Within RPBE, the (0001) surface of Co3Ni2BeGe3 (space group P63/mmc) is found to have a RPBE-calculated hydrogen adsorption energy ΔE_H* of -0.20 eV, a RPBE-calculated sulfur adsorption energy ΔE_S* of -1.04 eV and a difference in energy of adsorption (H minus S) at the GGA-RPBE level of 0.85 eV. The (100) surface plane of orthorhombic Ge1 Ni2 P1 Sr2 (space group Cmc2₁) was studied in RPBE, where its RPBE-calculated hydrogen adsorption energy ΔE_H* equals -0.17 eV.